At the r²SCAN+rVV10 level, the etch step (*O)SiF3 + CH3F(g) → *OCH3 + SiF4(g) (CH3F breaking the last Si-O back bond; once the site has reacted with 2 HF) on (101)-oriented α-cristobalite SiO₂ with 4.9 single surface silanol groups per square nanometer (1.63 nm² surface cell) (remark: the saddle covers only a later part of the step) shows a Δμ⊥ per cell (initial surface → TS, outward positive) of -0.27 e Å.

According to r²SCAN+rVV10, the etch step (*Si)3Si(CH3) + H2O(g) + H2O(g) → (*Si)2Si(CH3)(OH) + *SiH + H2O(g) (H2O breaking the Si-Si back bond, with a second H2O as the proton's relay) on (111) face of silicon with all top-layer atoms singly terminated by CH₃ (1.15 nm² surface cell) has a change in supercell dipole along the outward surface normal, from the pre-reaction surface to the post-reaction surface free of gaseous products of -0.14 e Å.